Formula  Symmetry  System  Theory  Electron affinity by G0W0 at the most stable face [eV]  Ionisation energy by G0W0 at the most stable face [eV]
Ta2Ca4O9  P-3c1  (0001) slab  G0W0 from r²SCAN, with the vacuum from r²SCAN  -1.79  5.25